Simulation summary

When the band of the bend of OH bonded to Si (mixed with the Si-O stretch of OH bonded to Si; the 2nd highest in wavenumber of 3 such; one mode per cell) at the reacting site before the step Zr-O-H* + HfCl4 → Zr-O-HfCl3* + HCl (earlier: ZrCl4 binds at O-H and loses Cl as HCl, then H2O replaces the grafted group's Cl with OH, releasing HCl (three times)) on α-cristobalite SiO2(101) with a single-silanol density of 4.9 nm⁻² (simulation cell of 1.6 nm²) is calculated with PBEsol (remark: not checked against measurements), the out-of-plane IR intensity per cell is 1.0 km/mol.